DFT results

According to HSE, an O vacancy with added H near the interface of amorphous Al2O3 on β-Ga2O3(-201) (distance from interface 1 into the amorphous Al2O3: 1.1 Å) (remark: one site in one model; the passivant doesn't stay bonded at the defect; a nearby site is lower; a lower state of another sort isn't counted; this method missed its lab check) has a transition level above valence band of β-Ga2O3 (+3/+1) of 2.68 eV.